First-principles data

r2SCAN meta-GGA predicts that lithium digermanate (space group P4/nmm) has a formation energy per atom of -1.98 eV atom⁻¹. GGA-PBEsol gives Zn₂Sr (space group P6/mmm) a formation energy per atom of -0.20 eV atom⁻¹. r2SCAN+rVV10 predicts that Li5Al6H4 (space group R-3m) has a formation energy per atom of -0.25 eV atom⁻¹. r2SCAN meta-GGA gives silver(I) perrhenate (space group I4₁/a) a formation energy per atom of -1.41 eV atom⁻¹. In experiments on it, the formation enthalpy is -176 kcal/mol, or -1.27 eV/atom (298 K). r2SCAN meta-GGA predicts that VBaKO₄ (space group Pnma) has a formation energy per atom of -2.88 eV atom⁻¹. r2SCAN meta-GGA predicts that Al4Sb2O9 (space group P-3) has a formation energy per atom of -2.67 eV atom⁻¹. r2SCAN meta-GGA gives LaBiSb2O8 (space group C2) a formation energy per atom of -2.03 eV atom⁻¹. r2SCAN meta-GGA gives AlNi₂Y₂ (space group Immm) a formation energy per atom of -0.52 eV atom⁻¹.